Computed values

According to r²SCAN, the O-site F dopant in low-density a-InGaZnO4 (5.53 g/cc) (O site with d(O–Ga) = 1.91 Å and d(O–Zn) = 2.01, 2.03, 2.19 Å in the defect-free cell) (remark: a learned potential made the glass; not checked against measurements; one site in one model; in a larger cell the conduction band may take its electrons) has a (+/-) defect level below the bottom of the conduction band of -0.66 eV.